Calculated properties

RhBO₃ (R3̄c), temperature: 300 by Boltzmann equation in r²SCAN -> average κL (r2SCAN, 300 K) 63.1 W/(m·K)
α-Na₂S₂ by Boltzmann equation in r²SCAN -> average κL (r2SCAN, 300 K) 1.89 W/(m·K)